Calculated properties

We ran PBEsol+DMFT on orthorhombic Ta1 V2 (space group No. 65) and found that its largest paramagnetic-state d-shell local moment at long times is 0.429 Bohr magnetons, its largest instantaneous d-electron local moment is 1.928 Bohr magnetons and its quasiparticle mass renormalization is 1.309. We ran SevenNet-l3i5 (machine-learned potential) on UNi2In (space group Fm-3m) (+2.4% biaxial strain in the (001) plane) and found that its total energy per atom referenced to zero strain is 10.36 meV per atom and its mean in-plane stress (negative in compression) is 4.059 GPa. When rhombohedral As2 Cu1 K5 (space group No. 166) is calculated with DFT-PBEsol (remark: doubtful), the hole effective mass mh* harmonically averaged over directions is 3.083 m_0. When rhombohedral La2 O6 Sn1 Sr1 (space group No. 146) (R3 order with 62% unlike pairs) is calculated with hybrid DFT (HSE06) (remark: doubtful: a label or description may not fit the structure that was computed), the lattice parameter a is 5.959 Å, the c-axis length is 15.38 Å, the crystal density is 6.111 g/cm³ and the average nearest-neighbor distance ⟨dNN⟩ is 2.188 Å. When cubic C2 La6 Sb1 Sn1 (space group No. 225) is calculated with hybrid DFT (HSE06) (remark: without LO-TO splitting), the highest phonon wavenumber at q = 0 (without LO–TO splitting) is 369 cm⁻¹. When a nanosheet of Mo2 S2 Se1 Te1 (+0.8% biaxial strain in its plane) is calculated with r2SCAN+rVV10, the spectral absorptance of the suspended film at a wavelength of 589 nm is 7.798 % and the spectral absorptance of the suspended film at a wavelength of 193 nm is 13.71 %. When orthorhombic Fe3 Ni7 Pd1 Pt1 (space group No. 47) is calculated with hybrid DFT (HSE06), the electronic DOS in a window of about ±0.4 eV centered on the Fermi energy is 0.259 states/eV per atom, the electron spin polarization in an energy window around EF is -23.03 % and the largest local spin magnetic moment μ_spin is 3.631 Bohr magnetons. We ran DFT (r2SCAN) on hexagonal zinc polonide (ZnPo) (space group No. 186) (+2% biaxial strain in the (0001) plane) (remark: doubtful: the gap is so narrow that the bands may be crossed or inverted) and found that its theoretical band gap is 0.1 eV.